Computed values

## infinite-layer SrFeO2 (P4/mmm)
DFT (r2SCAN) results
electron effective mass m*: 0.36 m₀